Calculated properties

| Compound | Symmetry | Functional | Remark | Result |
|---|---|---|---|---|
| YIr₂Ge₂ | I4/mmm | r2SCAN meta-GGA | - | incompressibility 166 GPa |
| AcI₂Br | Cmcm | r2SCAN meta-GGA | - | r2SCAN Eg w/o SOC 3.20 eV |
| C₇H₁₃N₃ | P1̄ | r2SCAN+rVV10 | - | elastic stiffness constant C11 20.6 GPa; elastic stiffness constant C12 4.6 GPa; elastic stiffness constant C13 10.5 GPa; elastic stiffness constant C22 28.2 GPa; elastic stiffness constant C23 5.0 GPa; elastic stiffness constant C33 17.5 GPa |
| Sr₃Co₂O₅Cl₂ | Imm2 | r2SCAN+U | - | average Bader volume per Sr atom 16.3 Å^3; average Bader volume per Co atom 8.2 Å^3; average Bader volume per O atom 12.8 Å^3; average Bader volume per Cl atom 27.4 Å^3 |
| Sc₄Ru₃Rh | I4/mmm | r2SCAN meta-GGA | - | Sc 3d partial density of states at the Fermi level per eV per Sc atom 0.41; Ru 4d partial density of states at the Fermi level per eV per Ru atom 0.44; Rh 4d partial density of states at the Fermi level per eV per Rh atom 0.20 |
| CaPd₆Al₄ | P6̄m2 | r2SCAN meta-GGA | - | bare intraband plasma frequency ħω_p 3.97 eV; energy of the lowest plasmon mode 15.44 eV; −Re(ε)/Im(ε) at a wavelength of 633 nm 0.43; solar-weighted absorptance of an optically thick sample 38 %; visible light transmission (VLT) through a 10 nm film 32 %; width of the hyperbolic region 0.00 eV |
| LiEuUF₈ | I4̄ | r2SCAN+U | - | DOS at EF 0.93 per eV per atom |
| V(BF₄)F | C2/c | HSE06 hybrid DFT | - | largest unsigned sphere-projected magnetic moment among vanadium sites 2.23 μ_B |
| Sc₃Pd₂In₃ | P6̄2m | r2SCAN meta-GGA | - | width of the hyperbolic region 0.00 eV; average interband ε₂ between 800 and 2500 nm 38 |
| Pt₂B | P6₃/mmc | r2SCAN meta-GGA | - | calculated fundamental gap including spin–orbit effects 0.00 eV |
| Ag₅ZnGa₆ | C2/m | r2SCAN meta-GGA | - | reflectivity for light of wavelength 450 nm 82 %; reflectivity for light of wavelength 550 nm 82 %; reflectivity for light of wavelength 633 nm 82 %; reflectivity for light of wavelength 650 nm 82 % |
| CoPt | I4₁/amd | r2SCAN meta-GGA | - | bare intraband plasma frequency ħω_p 6.12 eV; smallest eigenvalue of the unscreened plasma frequency tensor 5.91 eV; −Re(ε)/Im(ε) at a wavelength of 633 nm 0.35; solar-weighted absorptance of an optically thick sample 31 %; visible light transmission (VLT) through a 10 nm film 17 %; width of the hyperbolic region 0.00 eV |
| RbLa₂C₆O₆N₆Cl | P6₃/m | r2SCAN meta-GGA | - | n(Cl 3p) per atom summed over filled states 5.5; chlorine 3p band centre (filled states only, valence band top at zero) -0.84 eV |
| HfCu₄In | F4̄3m | r2SCAN meta-GGA | - | n(In 5p) per atom summed over filled states 2.9; occupied In 5p band center relative to the Fermi level -3.92 eV |
| α-Dy₂S₃ | - | r2SCAN shifted to the HSE06 gap | 4f levels left out | calculated excess of the optical onset over the energy gap 0.62 eV; optical absorption edge at 10 μm⁻¹ (direct transitions only) 3.19 eV; coefficient of direct absorption for 589 nm light 1.0 per μm; photovoltaic efficiency limit of a 0.5 μm film from direct optical transitions 12.5 % |
| Sr₂YF₈ | P1̄ | r2SCAN meta-GGA | - | electron density-of-states effective mass 22 m_0; conduction-band effective DOS at 300 K 2.6e+21 cm^-3; gap to the next-higher conduction band in the same spin channel 0.06 eV; effective mass (holes) 11 m_0; valence-band density-of-states effective mass 14 m_0; effective DOS Nv (T = 300 K) 1.4e+21 cm^-3 |
| La₃Rh₂In₃Ge | P6̄2m | r2SCAN meta-GGA | - | average Bader volume per La atom 22.6 Å^3; average Bader volume per Rh atom 26.2 Å^3; average Bader volume per In atom 24.3 Å^3; average Bader volume per Ge atom 24.3 Å^3 |
| AgHgSbSe₂ | P2₁/m | r2SCAN+rVV10 | - | electron density-of-states effective mass 2.3 m_0; conduction-band effective DOS at 300 K 8.8e+19 cm^-3; energy of the next conduction band above the lowest one 0.10 eV; effective mass (holes) 0.34 m_0; valence-band density-of-states effective mass 0.44 m_0; effective DOS Nv (T = 300 K) 7.3e+18 cm^-3 |
| K2Mg2Nb4O13 | C2/m | r2SCAN + spin-orbit coupling | - | hole-band spin splitting 0.00 meV; linear spin-splitting coefficient for holes 0.00 eV Å; spin-splitting energy ΔE (CB) 0.00 meV; conduction-band spin-splitting coefficient α 0.00 eV Å |
| Sr₂MgPd₄Bi₃ | P4̄m2 | r2SCAN+rVV10 | - | real part of the dielectric function at 633 nm -5.1; imaginary permittivity ε″ at 633 nm 11 |
| SrIr₂Sn₂ | P4/nmm | r2SCAN meta-GGA | - | average Bader volume per Sr atom 18.4 Å^3; average Bader volume per Ir atom 26.3 Å^3; average Bader volume per Sn atom 20.0 Å^3 |
| FeCo₂Pt₉ | P4/mmm | r2SCAN meta-GGA | - | Fe-site μ_spin magnitude (incl. SOC) 3.54 μ_B; Co-site μ_spin magnitude (incl. SOC) 2.28 μ_B; Pt-site μ_spin magnitude (incl. SOC) 0.33 μ_B; net μ_spin (SOC) 10.69 μB per formula unit |
| Rb₂Au₃Tl | Pmma | HSE06 hybrid DFT | - | calculated fundamental gap including spin–orbit effects 0.00 eV |
| BaYCuSe₃ | P2₁/m | r2SCAN+rVV10 | - | energy above the hull (EAH) 36 meV/atom; cohesive energy of the solid 4.96 eV/atom; volumetric mass density 5.46 g/cm^3 |